Calculated properties

DFT (PBEsol) predicts that ordered Si₀.₅Ge₀.₅O₂ (P1, No. 1) has a volume of 18.0 Å³ per atom. hybrid DFT (HSE06) predicts that CsPbCl₃ (Amm2, No. 38) has a theoretical minimum vertical band gap of 3.187 eV. PET-MAD-S 1.6 (machine-learned potential) gives Li3Pb (Fm-3m) a formation enthalpy of -0.40 eV per atom. DFT (LDA) gives ZrCoP (F4̄3m, No. 216) a K0 of 195 GPa. LAK predicts that GeSb₂Te₄ (R3m, No. 160) (remark: doubtful: the gap is so narrow that the bands may be crossed or inverted) has a theoretical minimum vertical band gap of 0.072 eV. DFT (LDA) gives wurtzite GaP (P63mc) (+1.6% biaxial strain in the (10-10) plane, other dimensions held) a hole effective mass mh* harmonically averaged over directions of 0.195 m_e. In the lab, unstrained GaP (F-43m) shows a hole mass of 0.5 m_e (mean value). SevenNet-l3i5 (machine-learned potential) gives AlTaCo₆ (P4/mmm, No. 123) a K0 of 203 GPa. DFT (PBEsol) gives ordered Ga₀.₅Al₀.₅P₀.₇₅As₀.₂₅ (Amm2, No. 38) a hole effective mass mh* harmonically averaged over directions of 0.239 m_e.